First-principles data

Q: What does PBEsol on r²SCAN geometries give for vacancy-assisted Na migration in V₂N [#162] (substitutional on the V site, paired with a V vacancy, chemical potentials limited by the elemental phases or spontaneous vacancy formation, competing compounds neglected) (remark: the same calculation in r2SCAN missed its lab check; diffusion in real samples may be far faster)?
A: The Ea for diffusion, equilibrium cv, V-rich is 5.42 eV and the Ea for diffusion, equilibrium cv, N-rich is 3.74 eV.

Task: estimate the optB86b-vdW on r²SCAN geometries result for vacancy-assisted Mo migration in OsAl [#221] (Al sublattice, paired with V_Al, rich limits at the elemental references or the onset of spontaneous vacancy formation, other compounds not considered) (remark: the same calculation in r2SCAN missed its lab check; diffusion in real samples may be far faster).
Answer: Ea for diffusion, equilibrium cv, Os-rich 6.90 eV and Ea for diffusion, equilibrium cv, Al-rich 7.63 eV

Task: estimate the RPBE on r²SCAN geometries result for vacancy-assisted Cd migration in WC [#187] (C sublattice, paired with V_C, rich limits at the elemental references or the onset of spontaneous vacancy formation, other compounds not considered) (remark: the same calculation in r2SCAN missed its lab check; an upper bound; diffusion in real samples may be far faster).
Answer: Ea for diffusion, equilibrium cv, W-rich 4.37 eV and Ea for diffusion, equilibrium cv, C-rich 4.78 eV

Q: What does PBEsol on r²SCAN geometries give for vacancy-assisted Si migration in Au [#225] (substituting for Au, as a complex with a vacant Au site) (remark: the same calculation in r2SCAN missed its lab check on differences between solutes)?
A: The activation energy of diffusion with equilibrium vacancies is 0.70 eV and the extrinsic diffusion activation energy (fixed vacancy concentration) is 0.05 eV.

Q: What does optB86b-vdW on r²SCAN geometries give for Re migration by the vacancy mechanism in W [Pm-3n] (on W's site, paired with a vacancy of W) (remark: the same calculation in r2SCAN missed its lab check on differences between solutes)?
A: The activation energy of diffusion with equilibrium vacancies is 6.50 eV and the extrinsic diffusion activation energy (fixed vacancy concentration) is 2.89 eV.

Q: What does DFT (r2SCAN) give for Sb migration by the vacancy mechanism in Mo3Si [Pm-3n] (on Mo's site, paired with a vacancy of Mo, rich limits set by the pure elements or spontaneous vacancies, ignoring other compounds) (remark: this method missed its lab check; an upper bound; diffusion in real samples may be far faster)?
A: The Ea for diffusion, equilibrium cv, Mo-rich is 3.60 eV and the Ea for diffusion, equilibrium cv, Si-rich is 3.16 eV.

Task: estimate the DFT (r2SCAN) result for vacancy-assisted Mg migration in ZrSi₂ [#63] (on Si's site, paired with a Si vacancy, axes c < a < b, rich limits from the pure elements or spontaneous vacancy formation, competing phases ignored) (remark: this method missed its lab check; diffusion in real samples may be far faster).
Answer: Ea for diffusion, equilibrium cv, Zr-rich 1.36 eV and Ea for diffusion, equilibrium cv, Si-rich 2.15 eV

Q: What does optB86b-vdW on r²SCAN geometries give for vacancy-assisted Cd migration in RhSi [#62] (Si-substitutional, in a pair with V_Si, axes chosen so that c > a > b, rich limits at Δμi = 0 or zero vacancy formation energy, whichever is reached first, without other compounds) (remark: the same calculation in r2SCAN missed its lab check; diffusion in real samples may be far faster)?
A: The Ea for diffusion, equilibrium cv, Rh-rich is 2.18 eV and the Ea for diffusion, equilibrium cv, Si-rich is 3.75 eV.

Q: What does PBEsol on r²SCAN geometries give for Os migration by the vacancy mechanism in ZrC [Fm-3m] (on C's site, paired with a vacancy of C, rich limits set by the pure elements or spontaneous vacancies, ignoring other compounds) (remark: the same calculation in r2SCAN missed its lab check; diffusion in real samples may be far faster)?
A: The Ea for diffusion, equilibrium cv, Zr-rich is 1.28 eV and the Ea for diffusion, equilibrium cv, C-rich is 2.25 eV.

Q: What does DFT (r2SCAN) give for vacancy-assisted Ag migration in RuTi [#221] (Ru sublattice, paired with V_Ru, rich limits at the elemental references or the onset of spontaneous vacancy formation, other compounds not considered) (remark: this method missed its lab check; an upper bound; diffusion in real samples may be far faster)?
A: The Ea for diffusion, equilibrium cv, Ru-rich is 6.78 eV and the Ea for diffusion, equilibrium cv, Ti-rich is 5.09 eV.

Q: What does RPBE on r²SCAN geometries give for vacancy-assisted Ta migration in Ti₂CN [#141] (alloy with ordered site occupancy, diffusing atom at a Ti lattice site, forming a pair with a missing Ti atom) (remark: the same calculation in r2SCAN missed its lab check; diffusion in real samples may be far faster)?
A: The Q with thermal equilibrium vacancies (relative to bulk Ti) is 9.62 eV.

Q: What does DFT (r2SCAN) give for vacancy-assisted Pt migration in NbN [#187] (N sublattice, paired with V_N, rich limits at the elemental references or the onset of spontaneous vacancy formation, other compounds not considered) (remark: this method missed its lab check; diffusion in real samples may be far faster)?
A: The Ea for diffusion, equilibrium cv, Nb-rich is 4.97 eV and the Ea for diffusion, equilibrium cv, N-rich is 7.63 eV.

Task: estimate the optB86b-vdW on r²SCAN geometries result for vacancy-assisted Co migration in TiSi [#62] (substituting for Ti, with an Ti vacancy partner, cell setting b < c < a, rich conditions bounded by the elemental phases or by spontaneous vacancy formation, other compounds neglected) (remark: the same calculation in r2SCAN missed its lab check; diffusion in real samples may be far faster).
Answer: Ea for diffusion, equilibrium cv, Ti-rich 5.99 eV and Ea for diffusion, equilibrium cv, Si-rich 4.44 eV

Task: estimate the PBEsol on r²SCAN geometries result for vacancy-assisted Ni migration in Ag [#225] (substituting for Ag, as a complex with a vacant Ag site) (remark: the same calculation in r2SCAN missed its lab check on differences between solutes).
Answer: activation energy of diffusion with equilibrium vacancies 2.00 eV and extrinsic diffusion activation energy (fixed vacancy concentration) 1.01 eV

Task: estimate the PBEsol on r²SCAN geometries result for vacancy-assisted Au migration in RuSi [#221] (Si sublattice, paired with V_Si, rich limits at the elemental references or the onset of spontaneous vacancy formation, other compounds not considered) (remark: the same calculation in r2SCAN missed its lab check; may not be converged with the cell's size; diffusion in real samples may be far faster).
Answer: Ea for diffusion, equilibrium cv, Ru-rich 2.44 eV and Ea for diffusion, equilibrium cv, Si-rich 3.36 eV

Task: estimate the PBEsol on r²SCAN geometries result for Y migration by the vacancy mechanism in Ni3Si [Pm-3m] (on Ni's site, paired with a vacancy of Ni, rich limits set by the pure elements or spontaneous vacancies, ignoring other compounds) (remark: the same calculation in r2SCAN missed its lab check; diffusion in real samples may be far faster).
Answer: Ea for diffusion, equilibrium cv, Ni-rich 2.30 eV and Ea for diffusion, equilibrium cv, Si-rich 1.59 eV